[RPBE] Mg substituting for Al at the Σ5 (310)[001] symmetric tilt grain boundary in NiAl with the CsCl structure, 0.78 nm² per solute atom (remark: not checked against measurements): Δ(2γ_int) per solute atom in the Rice-Wang model, solute in the as-cleaved position (negative = embrittling) = 0.01 eV
[r²SCAN] Al replacing Si at the coincidence-lattice interface between Ru(0001) and Si-terminated CoSi2(111), Γ = 1/0.86 atoms/nm², 7:13 interface supercell, twisted by 5.2°, Ru lattice strained 2% and 2% (remark: this method missed its lab check; an idealized interface, with no sites tried inside the Ru; the conductor would break within itself first): solute-induced change in the work of separation per solute atom in the Rice-Wang model, solute on the CoSi2 side after fracture (negative = embrittling) = 0.31 eV, solute-induced change in the work of separation per unit area, with the solute left on the CoSi2 fracture surface = 0.06 J m⁻²